We ran r2SCAN+rVV10 on EuBrCl [Pnma] and found that its VBM-referenced center of mass of the occupied Cl 3p partial DOS is -5.39 eV.
We ran r2SCAN+rVV10 on In4CdAs4S [R3m] and found that its VBM-referenced center of mass of the occupied As 4s partial DOS is -10.67 eV, its occupation n_4p per As atom is 3.8, its VBM-referenced center of mass of the occupied As 4p partial DOS is -2.57 eV, its occupation n_3p per S atom is 5.0 and its VBM-referenced center of mass of the occupied S 3p partial DOS is -3.30 eV.